Calculated properties

When cubic IrMgRuTa (space group F$\bar{4}$3m) is calculated with r2SCAN, the incompressibility is 234 GPa.